DFT results

| formula | system | theory | remark | result |
|---|---|---|---|---|
| otherwise H-covered 4H-SiC(000-1) with bilayer steps | reaction NH2* → NH* + H* (decomposition of an adsorbed fragment; the group's H moves to a surface Si atom that is two bonds from its site) at two neighbouring atoms of a step's edge (Si-NH2 and bare Si), 2.62 nm² cell | r2SCAN+rVV10 | - | d(H–Si) at the TS (bond formed) 1.69 angstrom; TS bond length of the N–H bond that is cleaved 1.62 angstrom; lower bound on ν‡ (imaginary mode, absolute value) 1396 cm^-1 |
| the reaction CH3O* → CH3* + O* on Al-terminated RuAl(100) | - | harmonic transition-state theory on r2SCAN+rVV10//rev-vdW-DF2 | the same calculation in rev-vdW-DF2 missed its lab check on barriers | log₁₀ of the forward rate constant k_f (s⁻¹) at 200 °C -3.9; log₁₀ of the forward rate constant k_f (s⁻¹) at 300 °C -0.7; log₁₀ of the forward rate constant k_f (s⁻¹) at 400 °C 1.5; log10 of the reverse rate constant in s⁻¹ at 300 °C, per site at unit coverages -7.1 |
| gas-phase reaction SbMe2(OiPr) → SbMe2 + OiPr | - | CCSD(T)//PBE0-D3(BJ) | not checked against measurements | DH_298 (bond dissociation enthalpy) 304.5 kJ/mol |
| m-ZrO2 (space group P21/c) with substitutional La at 6.25% and Si at 3.12% of cation sites plus charge-compensating vacancies at 1.56% of O sites | stress-free, one quasi-random Zr29La2SiO63 cell | LDA | not checked against measurements; the monoclinic phase is strongly distorted | min(a_pc, b_pc, c_pc) 5.137 angstrom; b_pc (a_pc ≤ b_pc ≤ c_pc) 5.198 angstrom; max(a_pc, b_pc, c_pc) 5.277 angstrom |